## HfSiO (P4/nmm)
PET-OMAD-S (machine-learned potential) results
Voigt–Reuss–Hill shear modulus: 107.7 GPa
E_VRH: 270.1 GPa
elastic stiffness constant C11: 313.9 GPa
elastic stiffness constant C12: 127.1 GPa
elastic stiffness constant C13: 83.41 GPa
elastic stiffness constant C33: 438.9 GPa

## InBN2 (No. 115), (110) in-plane biaxial strain of +1%
DFT-PBEsol results
Voigt–Reuss–Hill shear modulus: 113.8 GPa
E_VRH: 289.3 GPa
energy relative to the unstrained structure: 2.030 meV per atom
mean biaxial stress (tension positive): 3.475 GPa
Poisson's ratio νH in the Hill approximation: 0.271

## LiF (No. 225), under an applied pressure of 20 GPa
DFT-PBE results
Voigt–Reuss–Hill shear modulus: 84.23 GPa
E_VRH: 211.3 GPa
elastic stiffness constant C11: 268.9 GPa
elastic stiffness constant C12: 80.82 GPa
elastic stiffness constant C44: 78.25 GPa
observed: LiF (Fm-3m) at ambient pressure: shear modulus 45.8 GPa (single crystal, geometric mean [C44(C11-C12)/2]^1/2 from single-crystal stiffnesses), Young's modulus 110 GPa, C12 46 GPa (293 K); LiF (cubic, Fm-3m) at ambient pressure: C11 111 GPa (single crystal, 298 K); LiF (rock-salt, Fm-3m) at ambient pressure: C44 63 GPa (single crystal, 293 K)

## ScAl2N3 (No. 119)
DFT (LDA) results
Voigt–Reuss–Hill shear modulus: 72.05 GPa
E_VRH: 191.7 GPa
elastic stiffness constant C11: 346.8 GPa
elastic stiffness constant C12: 58.46 GPa
elastic stiffness constant C13: 156.3 GPa